r²SCAN+rVV10 run on CsTl3Br4 (space group Pm-3m), (211) surface (remark: perhaps lowered by a distortion) finished: specific surface energy = 0.20 J/m²
r²SCAN+D4 run on (111)-oriented Ag4Li2Te3 surface (space group P2/c) finished: specific surface energy = 0.31 J/m²
DFT-r2SCAN run on (010)-oriented TiPbO3 surface (space group Cmcm) finished: specific surface energy = 0.95 J/m²
DFT-r2SCAN run on Sn4S5 (space group I4/m), (001) surface finished: specific surface energy = 0.20 J/m²
DFT-r2SCAN run on Ca5YPbCBiO (space group Pmmm), (001) surface finished: specific surface energy = 0.94 J/m²
DFT-r2SCAN run on Sc2Pt2SnTe (space group I-42d), (102) surface finished: specific surface energy = 1.32 J/m²
DFT-r2SCAN run on CaAuSi3 (space group I4mm), (101) surface finished: specific surface energy = 0.89 J/m²
DFT-r2SCAN run on (120)-oriented Zn2BaTlKSi2Te8 surface (space group P222) (remark: perhaps lowered by a distortion) finished: specific surface energy = 0.28 J/m²
r²SCAN+rVV10 run on NaSiN (space group R3m), (11-23) surface (remark: may be polar) finished: specific surface energy = 0.98 J/m²
r²SCAN+rVV10 run on (401)-oriented Sn2In6Cd2AsP9 surface (space group C2) finished: specific surface energy = 0.88 J/m²
DFT-r2SCAN run on (101)-oriented Be2AsN3 surface (space group Imm2) (remark: may be polar) finished: specific surface energy = 2.19 J/m²
DFT-r2SCAN run on (010)-oriented Ba3Cs2O surface (space group Pmmn) finished: specific surface energy = 0.07 J/m²
DFT-r2SCAN run on (010)-oriented Nb3Cr2AlO12 surface (space group P2/c) finished: specific surface energy = 1.32 J/m²
DFT-r2SCAN run on CaPt3O6 (space group Immm), (031) surface finished: specific surface energy = 1.24 J/m²
DFT-r2SCAN run on Ni3Pt (space group P63/mmc), (0001) surface finished: specific surface energy = 1.85 J/m²
DFT-r2SCAN run on (101)-oriented MgLiH3 surface (space group Pnma) finished: specific surface energy = 0.58 J/m²
r²SCAN+rVV10 run on (011)-oriented Ga2Sc surface (space group Cmcm) finished: specific surface energy = 1.28 J/m²
DFT-r2SCAN run on (213)-oriented BeLi2SiO4 surface (space group I-4) finished: specific surface energy = 1.37 J/m²
r²SCAN+rVV10 run on (01-12)-oriented SnS surface (space group R3m) finished: specific surface energy = 0.22 J/m²
r²SCAN+rVV10 run on CsBiO3 (space group P63/mmc), (11-20) surface finished: specific surface energy = 0.33 J/m²
r²SCAN+rVV10 run on ClO3F (space group R3m), (13-41) surface finished: specific surface energy = 0.08 J/m²
DFT-r2SCAN run on LaRuSn3 (space group Pm-3n), (110) surface finished: specific surface energy = 1.01 J/m²
r²SCAN+rVV10 run on (111)-oriented NbTlI3Br2Cl surface (space group P1) finished: specific surface energy = 0.11 J/m²
r²SCAN+rVV10 run on (3-1-21)-oriented Sn4O3S surface (space group R3) finished: specific surface energy = 0.42 J/m²